{"compound": "Cl-covered hcp Ru(10-10), 4.3 Cl atoms nm⁻², random deposition followed by annealing", "system": "mean of 2 samples, cut with its top layer 0.78 Å above the next, 92 Å² surface cell", "method": "r²SCAN", "average interfacial Ru-Cl bond length (added atoms to substrate) [angstrom]": 2.40}